DFT results

compound & space group & theory & result \\
\hline
NdScTe3 & Cmcm & LDA & volumetric mass density 6.68 g cm⁻³; density of states at the Fermi level 0.09 per eV per atom \\
(111) cubic Ba$_{2}$Ir surface & Fm$\bar{3}$m, #225 & PBE & specific surface energy 0.3 J/m2 \\
orthorhombic Sc$_{3}$RuOs$_{2}$P$_{3}$ & Amm2, #38 & r²SCAN & net magnetization 0.0 μB/atom \\
trigonal PbGe$_{3}$O$_{6}$ & P$\bar{3}$, #147 & HSE06+D3 & net magnetization 0.0 μB/atom \\